Relaxed structures from a DFT study of interstitial O near the interface of Si4O5N2 on Si(001)

They can include metastable forms and reference structures, such as a clean host or a free molecule. Learned potentials proposed many of the starting structures, and made any amorphous part.

A periodic cell (H6N22O55Si154, charge -2), relaxed in r2SCAN:
237
Lattice="11.5491 0 0 0 11.5491 0 -0.5436 -0.5228 28.8671" pbc="T T T"
O 10.94 7.35 0.128
O 3.322 11.333 0.319
O 0.411 11.358 0.304
Si 10.315 11.422 0.493
Si 2.221 3.581 0.622
Si 9.333 3.871 0.573
O 5.167 6.047 0.586
Si 4.59 7.559 0.633
Si 4.968 11.266 0.604
Si 5.227 3.311 0.815
Si 9.498 7.47 0.973
Si 2.289 7.607 1.001
Si 1.865 11.364 1.114
Si 9.578 1.802 1.799
O 5.565 8.091 1.828
Si 5.489 5.26 2.031
Si 1.806 5.541 2.005
Si 9.566 9.589 1.958
Si 5.5 1.475 2.118
Si 1.853 1.849 2.21
Si 9.393 5.547 2.221
Si 5.547 9.682 2.277
Si 1.834 9.436 2.373
Si 7.596 1.732 3.253
Si 11.369 1.867 3.399
Si 7.405 5.625 3.413
Si 11.417 5.57 3.42
Si 7.627 9.663 3.386
Si 3.658 5.571 3.495
Si 11.352 9.464 3.509
Si 3.709 1.735 3.615
Si 3.702 9.577 3.734
Si 7.505 3.661 4.726
Si 7.504 7.623 4.706
Si 7.59 -0.054 4.814
Si 11.386 3.709 4.85
Si 11.365 7.507 4.807
Si 11.372 11.458 4.779
Si 3.705 3.694 4.906
Si 3.704 7.522 4.869
Si 3.647 -0.089 5.044
Si 9.415 7.539 6.133
Si 9.483 -0.099 6.191
Si 1.751 3.685 6.232
Si 5.649 3.677 6.21
Si 9.421 3.703 6.158
Si 1.74 7.538 6.185
Si 5.643 7.561 6.184
Si 5.662 11.434 6.22
Si 1.674 -0.109 6.253
Si 9.423 5.633 7.535
Si 1.708 9.477 7.535
Si 9.445 9.483 7.51
Si 1.723 1.785 7.615
Si 5.627 1.772 7.597
Si 9.454 1.797 7.575
Si 1.744 5.629 7.575
Si 5.649 5.63 7.55
Si 5.616 9.486 7.552
Si 3.678 1.752 8.928
Si 3.695 5.631 8.914
Si 7.536 5.633 8.943
Si 11.354 5.628 8.927
Si 3.645 9.492 8.874
Si 7.537 9.489 8.912
Si 11.356 9.483 8.907
Si 7.536 1.762 8.954
Si 11.363 1.778 8.967
Si -0.181 -0.167 10.321
Si 3.65 -0.175 10.289
Si 7.519 -0.165 10.329
Si -0.181 3.695 10.305
Si 3.677 3.679 10.266
Si 7.52 3.694 10.28
Si -0.179 7.581 10.276
Si 3.654 7.59 10.257
Si 7.529 7.578 10.283
Si 9.428 3.647 11.633
Si 1.764 3.654 11.649
Si 5.592 3.696 11.63
Si 5.577 7.648 11.612
Si 9.458 7.598 11.638
Si 1.755 -0.184 11.7
Si 5.554 -0.173 11.669
Si 9.45 -0.167 11.697
Si 1.74 7.549 11.662
Si 9.476 5.614 12.87
Si 5.513 5.696 12.873
Si 5.556 1.762 12.998
Si 1.738 5.582 12.982
Si 1.734 1.745 13.069
Si 9.426 1.754 13.063
Si 1.79 9.442 13.096
Si 5.601 9.5 13.119
Si 9.445 9.477 13.095
Si 7.499 5.759 14.06
Si -0.22 5.442 14.291
Si 3.662 5.681 14.345
Si -0.204 1.698 14.448
Si 7.452 1.685 14.382
Si 3.68 1.811 14.424
Si -0.16 9.396 14.431
Si 3.701 9.426 14.544
Si 7.539 9.594 14.523
Si 7.304 3.822 15.274
Si -0.132 7.351 15.602
Si 7.499 7.523 15.618
Si -0.182 -0.243 15.812
Si 3.755 -0.11 15.778
Si 3.57 3.799 15.755
Si -0.275 3.597 15.859
Si 3.67 7.459 15.947
Si 7.596 -0.06 16.066
Si 9.036 3.803 16.747
H 1.755 1.761 16.785
Si 5.597 4.404 16.787
Si 9.449 7.034 16.806
Si 1.78 0.268 16.938
Si 5.737 6.761 16.965
Si 1.68 4.378 17.13
Si 1.624 6.904 17.113
Si 5.542 -0.134 17.346
N 9.217 5.372 17.403
Si 9.664 -0.115 17.477
O 8.268 2.693 17.757
O 5.257 10.015 18.212
O 6.011 3.882 18.317
O 9.344 10.096 18.315
N 5.639 1.266 18.436
N 9.733 7.54 18.438
O 1.283 7.834 18.383
O 6.231 6.871 18.523
O 10.174 0.997 18.566
Si 6.873 2.531 18.603
O 1.986 3.671 18.573
Si 9.647 5.912 18.962
Si 1.801 -0.062 19.246
Si 9.351 8.888 19.413
O 11.012 5.213 19.46
N 3.52 -0.148 19.598
Si 4.322 9.859 19.6
O 3.331 8.6 19.735
N 1.054 10.087 19.721
Si 4.51 1.241 19.799
N 1.003 1.421 19.864
Si 7.094 7.008 19.898
Si 1.868 2.91 20.023
Si 1.683 8.28 19.982
N 7.73 8.61 19.964
Si 10.851 1.137 20.084
O 7.369 2.296 20.113
N 8.425 5.853 20.139
O 1.615 6.512 20.414
N 3.459 2.458 20.558
O 10.248 9.035 20.727
O 7.54 -0.334 20.767
Si 0.453 5.471 20.756
O 5.387 9.698 20.819
O 10.108 2.359 20.888
O 10.637 -0.166 20.951
O 1.157 3.992 21.032
H 6.109 6.792 20.959
Si 6.994 9.71 21.026
Si 7.031 1.141 21.231
Si 0.082 9.976 21.167
N 5.351 1.109 21.351
O 0.996 8.552 21.472
Si 9.028 5.58 21.724
N 10.761 5.822 21.989
H 2.888 0.502 22.14
Si 3.865 1.587 22.07
O 8.663 4.089 22.242
Si 9.261 2.583 22.256
O 7.966 1.606 22.466
O 8.117 6.623 22.591
O 7.334 9.238 22.564
O 0.616 10.689 22.663
Si 7.262 7.796 23.286
O 5.672 7.412 23.363
O 3.979 2.075 23.636
O 10.189 2.357 23.557
H 1.615 5.316 23.625
Si 10.993 6.205 23.648
O 10.754 7.791 23.997
Si 1.052 10.971 24.158
H 7.124 4.394 24.324
N 0.892 5.53 24.303
O 3.259 8.086 24.329
O 2.575 -0.039 24.446
O 9.73 5.557 24.479
Si 4.737 7.519 24.671
O 0.139 0.595 24.837
Si 3.626 1.089 24.915
N 7.858 7.759 24.904
Si 10.515 1.675 24.97
N 0.905 9.502 25.072
N 7.165 4.959 25.162
Si 8.439 6.105 25.286
Si 10.931 8.784 25.262
O 4.973 0.34 25.432
O 4.643 6.034 25.368
O 9.807 9.937 25.412
Si 2.217 8.535 25.511
O 9.221 0.946 25.637
N 5.404 8.632 25.809
O 10.932 2.861 25.985
Si 1.383 5.606 25.951
Si 7.087 8.845 26.009
N 7.297 10.568 26.021
O 3.077 2.004 26.138
Si 5.785 5.161 26.15
O 1.879 7.119 26.249
Si 8.928 11.026 26.23
O 2.519 4.532 26.407
O 2.986 9.423 26.623
Si 5.971 -0.055 26.652
O 10.911 7.938 26.651
N 5.144 3.696 26.794
N 8.899 6.177 26.927
Si 3.44 3.337 27.002
N 0.04 5.302 26.992
Si 4.471 9.127 27.144
O 6.534 1.307 27.339
Si -0.375 3.671 27.338
O 6.323 6.048 27.415
Si 10.488 6.558 27.384
O 7.478 8.401 27.536
O 9.241 10.995 27.835
Si 6.121 2.776 27.921
Si 7.658 6.817 27.92
N 5.123 10.557 27.872
O 0.762 2.865 28.158
O 4.387 7.922 28.211
O 9.964 3.674 28.39
O 7.484 3.466 28.459
H 1.225 7.34 28.517
N 3.225 3.023 28.724

A periodic cell (H6N22O55Si154, charge -2), relaxed in r2SCAN:
237
Lattice="11.5491 0 0 0 11.5491 0 -0.5436 -0.5228 28.8671" pbc="T T T"
O 10.916 7.376 0.173
O 3.305 11.344 0.316
O 0.399 11.374 0.31
Si 10.304 11.424 0.51
Si 2.19 3.599 0.642
Si 9.31 3.904 0.637
O 5.147 6.056 0.597
Si 4.585 7.575 0.63
Si 4.951 11.283 0.604
Si 5.208 3.325 0.86
Si 9.469 7.499 1.006
Si 2.284 7.618 1.006
Si 1.852 11.376 1.122
Si 9.563 1.81 1.813
O 5.581 8.111 1.805
Si 1.785 5.558 2.02
Si 9.552 9.61 1.987
Si 5.487 1.477 2.135
Si 5.468 5.282 2.053
Si 1.833 1.857 2.221
Si 9.36 5.58 2.267
Si 5.544 9.696 2.272
Si 1.822 9.445 2.377
Si 7.585 1.737 3.271
Si 11.353 1.869 3.414
Si 7.376 5.639 3.45
Si 11.398 5.584 3.44
Si 7.612 9.678 3.403
Si 3.639 5.582 3.51
Si 11.346 9.469 3.522
Si 3.693 1.74 3.626
Si 3.698 9.582 3.728
Si 7.495 3.664 4.748
Si 7.491 7.638 4.727
Si 7.581 -0.047 4.833
Si 11.355 7.516 4.824
Si 11.363 11.458 4.791
Si 3.698 3.698 4.915
Si 11.373 3.713 4.863
Si 3.699 7.533 4.873
Si 3.642 -0.09 5.047
Si 9.406 7.545 6.149
Si 9.477 -0.105 6.206
Si 1.744 3.684 6.238
Si 5.638 3.673 6.227
Si 9.414 3.7 6.182
Si 1.738 7.544 6.185
Si 5.633 7.567 6.196
Si 5.654 11.431 6.23
Si 1.669 11.432 6.253
Si 9.42 5.639 7.55
Si 1.708 9.473 7.539
Si 9.442 9.482 7.534
Si 1.722 1.774 7.611
Si 5.622 1.763 7.609
Si 9.453 1.784 7.595
Si 1.75 5.636 7.569
Si 5.645 5.632 7.556
Si 5.611 9.485 7.565
Si 3.669 1.727 8.927
Si 3.693 5.63 8.916
Si 11.367 5.642 8.921
Si 3.642 9.476 8.877
Si 7.529 9.48 8.932
Si 11.365 9.475 8.918
Si 7.53 1.746 8.971
Si 11.375 1.764 8.974
Si 7.53 5.632 8.953
Si 3.675 3.661 10.238
Si -0.152 -0.185 10.336
Si -0.152 3.703 10.274
Si 7.52 3.687 10.279
Si -0.153 7.58 10.296
Si 3.657 7.584 10.272
Si 7.517 7.57 10.305
Si 3.647 11.346 10.294
Si 7.502 -0.182 10.357
Si 1.778 3.659 11.629
Si 5.576 3.681 11.603
Si 9.464 3.665 11.586
Si 5.566 7.619 11.646
Si 9.467 7.587 11.63
Si 9.465 -0.181 11.684
Si 1.762 7.527 11.7
Si 1.783 11.314 11.737
Si 5.524 11.331 11.702
Si 5.42 5.646 12.873
Si 9.501 5.604 12.862
Si 1.775 1.742 13.025
Si 5.528 1.753 12.973
Si 9.484 1.774 12.992
Si 1.834 5.551 13.006
Si 9.454 9.463 13.081
Si 1.837 9.398 13.183
Si 5.564 9.46 13.186
Si 7.459 5.721 13.952
Si 7.495 1.73 14.242
Si -0.159 5.412 14.256
Si -0.15 1.674 14.39
Si 3.669 1.904 14.433
Si -0.166 9.337 14.437
Si 3.671 5.895 14.46
Si 7.552 9.594 14.503
Si 3.716 9.39 14.729
Si 7.289 3.813 15.215
Si 7.42 7.468 15.496
Si -0.132 7.287 15.619
Si -0.158 -0.266 15.765
Si 3.776 -0.021 15.754
Si -0.219 3.55 15.804
Si 3.575 3.909 15.757
Si 7.692 0.055 15.915
Si 9.071 3.642 16.619
Si 9.346 6.809 16.606
Si 5.63 4.436 16.791
Si 3.667 7.969 16.781
Si 1.78 0.152 16.954
H 1.669 1.646 17.014
Si 5.711 6.782 16.953
Si 5.695 0.167 17.153
Si 1.671 4.388 17.162
N 9.216 5.178 17.31
Si 1.53 6.964 17.297
Si 9.676 -0.144 17.405
O 8.329 2.58 17.692
O 9.361 9.994 18.134
O 5.819 10.342 18.052
N 9.472 7.349 18.206
O 6.199 4.011 18.322
O 3.718 8.867 18.255
N 5.658 1.464 18.358
O 6.34 6.889 18.472
Si 6.961 2.599 18.587
O 1.927 3.579 18.581
O 1.055 7.838 18.585
O 10.165 0.822 18.654
Si 9.557 5.779 18.861
Si 9.363 8.723 19.131
Si 4.599 9.948 19.069
Si 1.921 -0.198 19.252
N 3.675 -0.149 19.373
O 10.94 5.165 19.459
Si 4.554 1.289 19.712
N 1.035 1.274 19.917
Si 7.157 6.964 19.854
Si 1.834 2.832 20.026
N 7.874 8.545 19.97
Si 10.88 0.981 20.126
O 7.481 2.247 20.078
N 8.405 5.744 20.121
O 10.623 8.534 20.082
N 1.375 10.008 20.117
Si 0.718 8.273 20.216
O 5.366 9.485 20.444
N 3.429 2.389 20.558
O 1.191 6.695 20.715
O 7.492 11.13 20.689
Si 0.273 5.385 20.825
H 6.141 6.817 20.902
Si 6.949 9.614 20.887
O 10.696 -0.364 21.027
O 10.171 2.193 20.968
O 1.129 3.975 21.011
Si 7.074 1.081 21.16
N 5.4 1.13 21.262
Si 0.463 10.315 21.554
Si 8.925 5.461 21.733
O 0.517 8.756 21.934
Si 3.92 1.511 22.033
H 3.084 0.317 22.143
N 10.631 5.678 22.068
O 8.594 3.947 22.225
Si 9.262 2.471 22.291
O 8.002 1.447 22.439
O 7.146 9.146 22.456
O 8.016 6.529 22.574
O 0.907 -0.335 22.832
Si 7.162 7.728 23.242
O 5.587 7.314 23.368
O 3.978 2.061 23.586
O 10.185 2.29 23.609
H 1.33 4.771 23.719
Si 10.92 6.091 23.714
O 10.771 7.657 24.175
N 0.83 5.404 24.329
O 3.227 8.099 24.307
Si 1.133 -0.416 24.416
H 7.083 4.378 24.41
O 9.616 5.474 24.488
O 2.667 -0.008 24.693
Si 4.687 7.506 24.688
N 7.8 7.766 24.854
Si 3.709 1.183 24.957
N 0.88 9.552 25.044
O 0.174 0.694 25.104
Si 10.479 1.72 25.083
N 7.108 4.986 25.217
Si 8.386 6.124 25.308
Si 10.924 8.791 25.314
O 5.08 0.487 25.446
O 9.791 9.949 25.38
O 4.588 6.059 25.453
Si 2.186 8.552 25.477
O 9.193 0.948 25.693
N 5.365 8.66 25.78
O 10.797 2.966 26.046
Si 1.341 5.601 25.961
Si 7.049 8.862 25.976
N 7.283 10.582 26.018
O 3.1 2.114 26.125
Si 5.751 5.194 26.218
O 1.768 7.144 26.159
Si 8.914 11.01 26.249
O 2.502 4.591 26.479
O 2.943 9.4 26.623
Si 5.994 -0.019 26.689
O 10.903 8.057 26.767
N 5.138 3.726 26.86
N 8.892 6.259 26.93
N 0.011 5.364 27.033
Si 3.435 3.397 27.062
Si 4.443 9.144 27.133
O 6.556 1.317 27.428
Si -0.418 3.745 27.404
Si 10.475 6.634 27.427
O 6.313 6.087 27.463
O 7.441 8.438 27.508
O 9.233 10.95 27.845
Si 7.646 6.873 27.941
N 5.088 10.582 27.852
Si 6.118 2.795 27.983
O 0.745 2.91 28.156
O 4.37 7.934 28.197
O 7.483 3.5 28.492
O 9.964 3.758 28.495
H 1.229 7.342 28.515
N 3.205 3.034 28.761

A periodic cell (H6N22O55Si154, charge -1, net moment 1 μB), relaxed in r2SCAN:
237
Lattice="11.5491 0 0 0 11.5491 0 -0.5436 -0.5228 28.8671" pbc="T T T"
O 10.924 7.352 0.143
O 3.308 11.325 0.315
O 0.4 11.353 0.298
Si 10.304 11.418 0.487
Si 2.208 3.57 0.624
Si 9.314 3.866 0.583
O 5.153 6.038 0.584
Si 4.576 7.55 0.634
Si 4.954 11.259 0.605
Si 5.218 3.302 0.818
Si 9.48 7.467 0.987
Si 2.277 7.599 1.004
Si 1.852 11.357 1.111
Si 9.567 1.795 1.8
O 5.563 8.087 1.817
Si 5.476 5.254 2.031
Si 1.793 5.532 2.005
Si 9.553 9.589 1.96
Si 5.491 1.466 2.119
Si 1.841 1.839 2.211
Si 9.375 5.542 2.231
Si 5.538 9.675 2.274
Si 1.821 9.43 2.373
Si 7.587 1.726 3.254
Si 11.358 1.861 3.4
Si 7.388 5.623 3.418
Si 11.405 5.564 3.42
Si 7.615 9.661 3.388
Si 3.647 5.566 3.495
Si 11.341 9.46 3.51
Si 3.699 1.729 3.614
Si 3.692 9.57 3.731
Si 7.496 3.656 4.726
Si 7.494 7.621 4.708
Si 7.582 -0.058 4.816
Si 11.356 7.502 4.807
Si 11.365 11.453 4.78
Si 3.698 3.689 4.905
Si 11.378 3.704 4.85
Si 3.696 7.516 4.868
Si 3.641 11.454 5.042
Si 9.407 7.535 6.134
Si 9.476 -0.103 6.191
Si 1.745 3.681 6.23
Si 5.642 3.673 6.21
Si 9.414 3.7 6.158
Si 1.733 7.535 6.184
Si 5.635 7.559 6.184
Si 5.655 11.431 6.22
Si 1.669 -0.113 6.251
Si 5.645 5.626 7.548
Si 9.417 5.629 7.536
Si 1.705 9.474 7.534
Si 9.441 9.479 7.51
Si 1.721 1.781 7.613
Si 5.623 1.769 7.596
Si 9.45 1.794 7.573
Si 1.741 5.626 7.573
Si 5.612 9.484 7.552
Si 3.675 1.751 8.925
Si 3.693 5.629 8.912
Si 7.53 5.629 8.944
Si 11.351 5.627 8.924
Si 3.643 9.492 8.872
Si 7.533 9.487 8.911
Si 11.354 9.482 8.905
Si 7.532 1.76 8.951
Si 11.361 1.777 8.963
Si -0.18 -0.167 10.316
Si 3.652 -0.175 10.286
Si 7.518 -0.165 10.326
Si -0.181 3.694 10.3
Si 3.679 3.677 10.264
Si 7.517 3.689 10.281
Si -0.178 7.58 10.274
Si 3.655 7.589 10.254
Si 7.527 7.577 10.282
Si 9.431 3.647 11.628
Si 1.766 3.657 11.643
Si 5.591 3.691 11.635
Si 5.577 7.648 11.612
Si 9.459 7.595 11.633
Si 1.757 -0.182 11.694
Si 5.555 -0.173 11.668
Si 9.451 -0.166 11.691
Si 1.743 7.549 11.657
Si 9.48 5.612 12.865
Si 5.521 5.695 12.871
Si 5.558 1.756 13.008
Si 1.746 5.583 12.978
Si 1.738 1.749 13.06
Si 9.429 1.756 13.057
Si 1.797 9.445 13.087
Si 5.606 9.504 13.117
Si 9.445 9.477 13.084
Si 7.507 5.762 14.058
Si -0.213 5.44 14.282
Si 3.672 5.681 14.341
Si -0.197 1.708 14.437
Si 7.464 1.695 14.384
Si 3.674 1.819 14.429
Si -0.155 9.393 14.412
Si 3.704 9.431 14.541
Si 7.547 9.595 14.52
Si 7.312 3.83 15.281
Si -0.127 7.354 15.586
Si 7.514 7.527 15.616
Si -0.195 -0.245 15.789
Si 3.759 -0.107 15.787
Si 3.588 3.804 15.762
Si -0.266 3.6 15.855
Si 3.691 7.464 15.937
Si 7.611 -0.055 16.06
Si 9.05 3.813 16.745
Si 5.612 4.417 16.801
Si 9.467 7.04 16.804
Si 1.761 0.238 16.928
H 1.721 1.737 16.891
Si 5.757 6.774 16.969
Si 1.692 4.378 17.117
Si 1.642 6.893 17.066
Si 5.567 -0.104 17.329
N 9.241 5.379 17.408
Si 9.677 -0.098 17.471
O 8.287 2.708 17.766
O 5.299 10.041 18.197
O 6.028 3.901 18.336
N 5.658 1.285 18.437
N 9.766 7.548 18.44
O 1.307 7.804 18.372
O 9.447 10.13 18.372
O 10.216 1.051 18.523
O 6.261 6.917 18.524
Si 6.895 2.551 18.61
O 1.996 3.708 18.587
Si 9.666 5.918 18.962
Si 1.861 0.007 19.257
Si 9.405 8.887 19.425
O 11.038 5.229 19.472
N 3.553 -0.141 19.603
O 3.374 8.604 19.647
Si 4.373 9.867 19.569
N 1.082 10.106 19.707
Si 4.545 1.263 19.802
N 1.03 1.451 19.88
Si 7.126 7.028 19.898
Si 1.769 8.216 19.923
Si 10.861 1.189 20.044
Si 1.902 2.949 20.032
N 7.792 8.626 19.989
O 7.391 2.297 20.118
N 8.445 5.862 20.138
O 1.567 6.586 20.498
N 3.482 2.469 20.56
O 10.369 8.975 20.73
O 7.559 -0.33 20.779
O 10.625 -0.161 20.844
Si 0.436 5.478 20.79
O 5.413 9.686 20.799
O 10.132 2.377 20.895
H 6.134 6.828 20.955
Si 7.019 9.713 21.039
O 1.199 4.031 21.052
Si 7.051 1.146 21.238
Si 0.056 10.044 21.173
N 5.371 1.114 21.354
O 1.265 8.791 21.41
Si 9.019 5.586 21.732
N 10.756 5.816 22.01
H 2.908 0.496 22.119
Si 3.882 1.586 22.075
O 8.659 4.09 22.236
Si 9.274 2.594 22.266
O 7.991 1.604 22.471
O 8.111 6.636 22.581
O 7.333 9.239 22.576
O 0.485 10.716 22.683
Si 7.25 7.793 23.3
O 5.661 7.41 23.361
O 3.972 2.067 23.636
O 10.206 2.369 23.56
H 1.439 4.935 23.672
Si 10.98 6.165 23.683
O 10.786 7.756 24.021
Si 1.01 10.982 24.174
H 7.109 4.377 24.342
N 0.874 5.476 24.313
O 3.248 8.088 24.315
O 2.541 -0.03 24.404
O 9.689 5.54 24.474
Si 4.722 7.512 24.671
O 0.124 0.611 24.865
Si 3.604 1.077 24.914
N 7.848 7.752 24.911
Si 10.491 1.687 24.989
N 0.889 9.503 25.058
N 7.142 4.955 25.171
Si 8.415 6.095 25.306
Si 10.918 8.777 25.278
O 4.942 0.313 25.424
O 4.624 6.029 25.367
O 9.795 9.934 25.395
Si 2.205 8.533 25.495
O 9.193 0.94 25.618
N 5.388 8.623 25.809
O 10.888 2.874 26.003
Si 1.371 5.589 25.959
Si 7.069 8.837 26.018
N 7.28 10.559 26.015
O 3.055 1.996 26.13
Si 5.762 5.156 26.159
O 1.835 7.118 26.211
Si 8.91 11.019 26.224
O 2.507 4.52 26.41
Si 5.949 -0.068 26.648
O 2.968 9.416 26.611
O 10.89 7.948 26.672
N 5.126 3.687 26.794
N 8.889 6.174 26.938
Si 3.426 3.323 27.008
N 0.031 5.306 27.011
Si 4.451 9.117 27.144
O 6.509 1.299 27.322
Si -0.391 3.676 27.36
O 6.308 6.045 27.418
Si 10.476 6.56 27.403
O 7.463 8.395 27.542
O 9.235 10.992 27.823
Si 6.109 2.766 27.921
Si 7.642 6.812 27.933
N 5.105 10.547 27.868
O 0.753 2.859 28.155
O 4.358 7.909 28.203
O 7.481 3.449 28.446
O 9.96 3.688 28.422
H 1.222 7.331 28.515
N 3.213 3.007 28.725

A periodic cell (H6N22O55Si154, charge -1, net moment 1 μB), relaxed in r2SCAN:
237
Lattice="11.5491 0 0 0 11.5491 0 -0.5436 -0.5228 28.8671" pbc="T T T"
O 10.921 7.355 0.146
O 3.305 11.328 0.317
O 0.396 11.356 0.3
Si 10.3 11.421 0.488
Si 2.204 3.574 0.626
Si 9.31 3.87 0.585
O 5.148 6.041 0.586
Si 4.572 7.554 0.635
Si 4.95 11.262 0.606
Si 5.215 3.306 0.82
Si 9.477 7.47 0.989
Si 2.272 7.602 1.005
Si 1.848 11.36 1.113
Si 9.563 1.798 1.801
O 5.56 8.091 1.818
Si 5.472 5.257 2.033
Si 1.789 5.536 2.006
Si 9.549 9.593 1.962
Si 5.487 1.47 2.12
Si 1.837 1.843 2.212
Si 9.37 5.545 2.233
Si 5.534 9.678 2.276
Si 1.817 9.433 2.374
Si 7.583 1.73 3.255
Si 11.354 1.865 3.401
Si 7.384 5.626 3.421
Si 11.401 5.568 3.422
Si 7.612 9.665 3.389
Si 3.642 5.569 3.497
Si 11.337 9.464 3.511
Si 3.695 1.733 3.615
Si 3.688 9.574 3.732
Si 7.492 3.66 4.728
Si 7.49 7.625 4.71
Si 7.578 -0.054 4.817
Si 11.352 7.506 4.809
Si 11.361 11.457 4.781
Si 3.694 3.692 4.907
Si 11.374 3.708 4.852
Si 3.692 7.52 4.869
Si 3.637 -0.092 5.043
Si 9.403 7.539 6.136
Si 9.472 -0.099 6.193
Si 1.74 3.685 6.232
Si 5.638 3.676 6.211
Si 9.409 3.704 6.159
Si 1.729 7.538 6.185
Si 5.631 7.563 6.186
Si 5.651 11.434 6.221
Si 1.665 -0.109 6.252
Si 5.64 5.63 7.55
Si 9.413 5.633 7.538
Si 1.701 9.478 7.535
Si 9.437 9.483 7.511
Si 1.717 1.785 7.614
Si 5.619 1.773 7.597
Si 9.446 1.798 7.575
Si 1.737 5.63 7.575
Si 5.608 9.488 7.554
Si 3.671 1.755 8.927
Si 3.689 5.633 8.914
Si 7.526 5.633 8.946
Si 11.347 5.631 8.926
Si 3.639 9.495 8.874
Si 7.529 9.491 8.913
Si 11.35 9.485 8.907
Si 7.528 1.764 8.953
Si 11.357 1.781 8.964
Si -0.184 -0.163 10.318
Si 3.648 -0.171 10.288
Si 7.514 -0.162 10.328
Si -0.185 3.698 10.302
Si 3.675 3.681 10.266
Si 7.513 3.693 10.283
Si -0.182 7.584 10.275
Si 3.651 7.592 10.256
Si 7.523 7.581 10.284
Si 1.762 3.661 11.645
Si 5.587 3.695 11.636
Si 9.427 3.651 11.629
Si 9.455 7.599 11.635
Si 5.573 7.652 11.614
Si 1.753 -0.178 11.696
Si 5.551 -0.169 11.669
Si 9.447 -0.162 11.692
Si 1.739 7.552 11.659
Si 9.476 5.616 12.867
Si 5.517 5.699 12.873
Si 5.554 1.76 13.009
Si 1.742 5.586 12.98
Si 1.734 1.753 13.062
Si 9.425 1.759 13.058
Si 1.793 9.449 13.089
Si 5.602 9.508 13.119
Si 9.441 9.481 13.085
Si 7.503 5.765 14.06
Si -0.217 5.444 14.284
Si 3.669 5.685 14.343
Si -0.201 1.711 14.439
Si 7.46 1.699 14.385
Si 3.67 1.822 14.431
Si -0.16 9.396 14.414
Si 3.701 9.435 14.543
Si 7.543 9.599 14.522
Si 7.309 3.834 15.283
Si -0.131 7.357 15.587
Si 7.51 7.53 15.617
Si -0.199 -0.242 15.79
Si 3.756 -0.103 15.788
Si 3.584 3.808 15.764
Si -0.27 3.603 15.856
Si 3.687 7.468 15.938
Si 7.607 -0.05 16.062
Si 9.046 3.816 16.747
Si 5.608 4.421 16.803
Si 9.463 7.044 16.806
Si 1.757 0.242 16.929
H 1.716 1.741 16.891
Si 5.753 6.778 16.97
Si 1.688 4.382 17.119
Si 1.639 6.897 17.067
Si 5.564 -0.1 17.331
N 9.237 5.383 17.409
Si 9.673 -0.095 17.472
O 8.283 2.712 17.768
O 5.296 10.045 18.199
O 6.025 3.905 18.338
N 5.654 1.289 18.439
N 9.762 7.551 18.442
O 1.303 7.809 18.372
O 9.443 10.133 18.374
O 10.212 1.055 18.524
O 6.257 6.921 18.526
Si 6.891 2.555 18.612
O 1.992 3.711 18.588
Si 9.663 5.921 18.963
Si 1.857 0.011 19.258
Si 9.401 8.89 19.427
O 11.035 5.233 19.474
N 3.549 -0.137 19.604
O 3.37 8.608 19.648
Si 4.369 9.871 19.57
N 1.078 10.11 19.709
Si 4.541 1.267 19.804
N 1.027 1.455 19.882
Si 7.122 7.031 19.9
Si 1.765 8.222 19.924
Si 10.857 1.192 20.045
Si 1.899 2.954 20.033
N 7.789 8.629 19.991
O 7.388 2.3 20.12
N 8.441 5.866 20.139
O 1.562 6.591 20.499
N 3.479 2.473 20.562
O 10.366 8.979 20.731
O 7.555 -0.327 20.78
O 10.621 -0.157 20.845
Si 0.433 5.483 20.792
O 5.409 9.689 20.801
O 10.129 2.381 20.897
H 6.13 6.83 20.956
Si 7.015 9.717 21.041
O 1.196 4.036 21.054
Si 7.048 1.15 21.24
Si 0.052 10.048 21.175
N 5.367 1.118 21.356
O 1.262 8.796 21.412
Si 9.015 5.589 21.734
N 10.752 5.819 22.011
H 2.903 0.5 22.119
Si 3.879 1.59 22.076
O 8.654 4.093 22.237
Si 9.27 2.598 22.267
O 7.987 1.607 22.472
O 8.107 6.64 22.581
O 7.329 9.243 22.578
O 0.48 10.721 22.684
Si 7.247 7.797 23.301
O 5.658 7.413 23.362
O 3.967 2.071 23.638
O 10.203 2.374 23.561
H 1.404 4.892 23.683
Si 10.977 6.167 23.684
O 10.787 7.756 24.026
Si 1.006 10.986 24.175
H 7.104 4.382 24.342
N 0.871 5.476 24.312
O 3.246 8.093 24.315
O 2.537 -0.027 24.405
O 9.683 5.543 24.473
Si 4.719 7.516 24.672
O 0.121 0.616 24.866
Si 3.601 1.08 24.915
N 7.845 7.755 24.913
Si 10.487 1.691 24.991
N 0.885 9.508 25.06
N 7.137 4.958 25.172
Si 8.411 6.099 25.307
Si 10.916 8.78 25.282
O 4.939 0.316 25.425
O 4.62 6.033 25.37
O 9.791 9.937 25.396
Si 2.201 8.537 25.494
O 9.189 0.943 25.619
N 5.385 8.626 25.81
O 10.884 2.879 26.004
Si 1.366 5.591 25.958
Si 7.065 8.84 26.019
N 7.276 10.562 26.017
O 3.052 1.998 26.132
Si 5.757 5.16 26.16
O 1.828 7.121 26.206
Si 8.906 11.022 26.225
O 2.503 4.523 26.41
Si 5.945 -0.065 26.65
O 2.964 9.418 26.612
O 10.887 7.953 26.676
N 5.122 3.691 26.796
N 8.886 6.177 26.94
Si 3.422 3.326 27.009
N 0.028 5.31 27.013
Si 4.447 9.12 27.145
O 6.505 1.303 27.324
Si -0.395 3.68 27.362
O 6.305 6.048 27.419
Si 10.473 6.564 27.405
O 7.459 8.398 27.543
O 9.232 10.996 27.824
Si 6.105 2.77 27.922
Si 7.639 6.815 27.935
N 5.101 10.55 27.87
O 0.749 2.862 28.156
O 4.354 7.911 28.203
O 7.477 3.452 28.447
O 9.957 3.691 28.424
H 1.216 7.334 28.517
N 3.209 3.01 28.727
